Computed values

At the DFT-r2SCAN level, PtCu2Au (P4/mmm, no. 123) shows an Im ε_inter at ħω = 0.5 eV of 35, an Im ε_inter at ħω = 0.75 eV of 34, an Im ε_inter at ħω = 1 eV of 29, an Im ε_inter at ħω = 1.25 eV of 24, an Im ε_inter at ħω = 1.5 eV of 21 and an Im ε_inter at ħω = 2 eV of 17.
According to DFT-r2SCAN, La2RhGa5 (Cmcm, no. 63) has an Im ε_inter at ħω = 3 eV of 18 and an Im ε_inter at ħω = 5 eV of 7.4.
At the DFT-r2SCAN level, NiRhCu4 (P4/mmm, no. 123) shows an Im ε_inter at ħω = 3 eV of 11 and an Im ε_inter at ħω = 5 eV of 5.7.
At the DFT-r2SCAN level, Rh4Ga3Si (I4/mmm, no. 139) shows an Im ε_inter at ħω = 0.5 eV of 26, an Im ε_inter at ħω = 0.75 eV of 14, an Im ε_inter at ħω = 1 eV of 17, an Im ε_inter at ħω = 1.25 eV of 18, an Im ε_inter at ħω = 1.5 eV of 15 and an Im ε_inter at ħω = 2 eV of 14.
At the DFT-r2SCAN level, Ag2InSn (P4/mmm) shows an Im ε_inter at ħω = 0.5 eV of 57, an Im ε_inter at ħω = 0.75 eV of 28, an Im ε_inter at ħω = 1 eV of 25, an Im ε_inter at ħω = 1.25 eV of 23, an Im ε_inter at ħω = 1.5 eV of 21 and an Im ε_inter at ħω = 2 eV of 13.
At the DFT-r2SCAN level, Ga6Sn (P4/nbm) shows an Im ε_inter at ħω = 0.5 eV of 220, an Im ε_inter at ħω = 0.75 eV of 160, an Im ε_inter at ħω = 1 eV of 151, an Im ε_inter at ħω = 1.25 eV of 99, an Im ε_inter at ħω = 1.5 eV of 66 and an Im ε_inter at ħω = 2 eV of 31.
At the DFT-r2SCAN level, ErSi (Cmcm, no. 63) shows an Im ε_inter at ħω = 0.5 eV of 9.9, an Im ε_inter at ħω = 0.75 eV of 20, an Im ε_inter at ħω = 1 eV of 19, an Im ε_inter at ħω = 1.25 eV of 15, an Im ε_inter at ħω = 1.5 eV of 12 and an Im ε_inter at ħω = 2 eV of 14.
According to DFT-r2SCAN, ScAgAl2 (P4/mmm, no. 123) has an Im ε_inter at ħω = 0.5 eV of 29, an Im ε_inter at ħω = 0.75 eV of 43, an Im ε_inter at ħω = 1 eV of 31, an Im ε_inter at ħω = 1.25 eV of 20, an Im ε_inter at ħω = 1.5 eV of 17 and an Im ε_inter at ħω = 2 eV of 18.
At the DFT-r2SCAN level, HfTaFe4 (F-43m, no. 216) shows an Im ε_inter at ħω = 3 eV of 17 and an Im ε_inter at ħω = 5 eV of 9.0.
According to DFT-r2SCAN, YMg6Zn2 (P4/mmm, no. 123) has an Im ε_inter at ħω = 0.5 eV of 68, an Im ε_inter at ħω = 0.75 eV of 45, an Im ε_inter at ħω = 1 eV of 32, an Im ε_inter at ħω = 1.25 eV of 37, an Im ε_inter at ħω = 1.5 eV of 29 and an Im ε_inter at ħω = 2 eV of 22.
According to DFT-r2SCAN, FeNi2PtN (P4/mmm, no. 123) has an Im ε_inter at ħω = 0.5 eV of 44, an Im ε_inter at ħω = 0.75 eV of 41, an Im ε_inter at ħω = 1 eV of 39, an Im ε_inter at ħω = 1.25 eV of 32, an Im ε_inter at ħω = 1.5 eV of 26 and an Im ε_inter at ħω = 2 eV of 21.
At the DFT-r2SCAN level, AgAu7Ga2Sb2 (I4/mmm, no. 139) shows an Im ε_inter at ħω = 0.5 eV of 96, an Im ε_inter at ħω = 0.75 eV of 65, an Im ε_inter at ħω = 1 eV of 52, an Im ε_inter at ħω = 1.25 eV of 39, an Im ε_inter at ħω = 1.5 eV of 30 and an Im ε_inter at ħω = 2 eV of 16.
According to DFT-r2SCAN, Mg8Zn2Al (Immm, no. 71) has an Im ε_inter at ħω = 3 eV of 6.0 and an Im ε_inter at ħω = 5 eV of 1.0.
According to DFT-r2SCAN, Y3MgNi8 (R3m, no. 160) has an Im ε_inter at ħω = 3 eV of 12 and an Im ε_inter at ħω = 5 eV of 7.7.
At the DFT-r2SCAN level, Ir2CuZn3 (Cmmm, no. 65) shows an Im ε_inter at ħω = 0.5 eV of 25, an Im ε_inter at ħω = 0.75 eV of 29, an Im ε_inter at ħω = 1 eV of 29, an Im ε_inter at ħω = 1.25 eV of 28, an Im ε_inter at ħω = 1.5 eV of 25 and an Im ε_inter at ħω = 2 eV of 20.
According to DFT-r2SCAN, Mg3Zn3Al8 (Immm, no. 71) has an Im ε_inter at ħω = 3 eV of 11 and an Im ε_inter at ħω = 5 eV of 1.8.
At the DFT-r2SCAN level, CaAl (Cmcm, no. 63) shows an Im ε_inter at ħω = 3 eV of 8.5 and an Im ε_inter at ħω = 5 eV of 5.0.
According to r2SCAN+rVV10, Y6Te5S (C2/m, no. 12) has an Im ε_inter at ħω = 3 eV of 3.7 and an Im ε_inter at ħω = 5 eV of 8.9.
According to r2SCAN+rVV10, Co3PtSe8 (C2/m, no. 12) has an Im ε_inter at ħω = 0.5 eV of 30, an Im ε_inter at ħω = 0.75 eV of 25, an Im ε_inter at ħω = 1 eV of 25, an Im ε_inter at ħω = 1.25 eV of 21, an Im ε_inter at ħω = 1.5 eV of 19 and an Im ε_inter at ħω = 2 eV of 16.
At the DFT-r2SCAN level, SrIrIn5 (P4/mmm) shows an Im ε_inter at ħω = 3 eV of 10 and an Im ε_inter at ħω = 5 eV of 6.1.
According to DFT-r2SCAN, Hf3TaRu2 (P4/mmm, no. 123) has an Im ε_inter at ħω = 3 eV of 16 and an Im ε_inter at ħω = 5 eV of 13.
At the DFT-r2SCAN level, HfZr2NiCu2In3 (Amm2, no. 38) shows an Im ε_inter at ħω = 0.5 eV of 51, an Im ε_inter at ħω = 0.75 eV of 33, an Im ε_inter at ħω = 1 eV of 31, an Im ε_inter at ħω = 1.25 eV of 33, an Im ε_inter at ħω = 1.5 eV of 28 and an Im ε_inter at ħω = 2 eV of 21.
According to DFT-r2SCAN, ScPt4Zn3 (I4/mmm, no. 139) has an Im ε_inter at ħω = 3 eV of 17 and an Im ε_inter at ħω = 5 eV of 8.4.
At the DFT-r2SCAN level, Hf4AuC2Sb (P-6m2) shows an Im ε_inter at ħω = 0.5 eV of 71, an Im ε_inter at ħω = 0.75 eV of 68, an Im ε_inter at ħω = 1 eV of 34, an Im ε_inter at ħω = 1.25 eV of 33, an Im ε_inter at ħω = 1.5 eV of 22 and an Im ε_inter at ħω = 2 eV of 17.
At the DFT-r2SCAN level, TaRh2Cu (P4/mmm) shows an Im ε_inter at ħω = 0.5 eV of 13, an Im ε_inter at ħω = 0.75 eV of 15, an Im ε_inter at ħω = 1 eV of 20, an Im ε_inter at ħω = 1.25 eV of 22, an Im ε_inter at ħω = 1.5 eV of 30 and an Im ε_inter at ħω = 2 eV of 35.
At the DFT-r2SCAN level, Ba3Pd9SbP2 (P-3m1) shows an Im ε_inter at ħω = 0.5 eV of 30, an Im ε_inter at ħω = 0.75 eV of 26, an Im ε_inter at ħω = 1 eV of 25, an Im ε_inter at ħω = 1.25 eV of 18, an Im ε_inter at ħω = 1.5 eV of 16 and an Im ε_inter at ħω = 2 eV of 8.7.
At the DFT-r2SCAN level, CaAg8Al4 (I4/mmm, no. 139) shows an Im ε_inter at ħω = 0.5 eV of 101, an Im ε_inter at ħω = 0.75 eV of 61, an Im ε_inter at ħω = 1 eV of 36, an Im ε_inter at ħω = 1.25 eV of 38, an Im ε_inter at ħω = 1.5 eV of 30 and an Im ε_inter at ħω = 2 eV of 16.
According to DFT-r2SCAN, Rh4Ir (I4/m, no. 87) has an Im ε_inter at ħω = 3 eV of 16 and an Im ε_inter at ħω = 5 eV of 3.9.
At the DFT-r2SCAN level, Ni3Ge (P63/mmc, no. 194) shows an Im ε_inter at ħω = 0.5 eV of 70, an Im ε_inter at ħω = 0.75 eV of 41, an Im ε_inter at ħω = 1 eV of 32, an Im ε_inter at ħω = 1.25 eV of 41, an Im ε_inter at ħω = 1.5 eV of 36 and an Im ε_inter at ħω = 2 eV of 19.
At the r2SCAN+rVV10 level, NiPd3Te8 (C2/m, no. 12) shows an Im ε_inter at ħω = 0.5 eV of 90, an Im ε_inter at ħω = 0.75 eV of 63, an Im ε_inter at ħω = 1 eV of 45, an Im ε_inter at ħω = 1.25 eV of 40, an Im ε_inter at ħω = 1.5 eV of 39 and an Im ε_inter at ħω = 2 eV of 20.
At the DFT-r2SCAN level, NbV4W3 (Pmmm, no. 47) shows an Im ε_inter at ħω = 3 eV of 21 and an Im ε_inter at ħω = 5 eV of 21.
According to DFT-r2SCAN, RhPdSn2 (Pmc21, no. 26) has an Im ε_inter at ħω = 3 eV of 15 and an Im ε_inter at ħω = 5 eV of 9.1.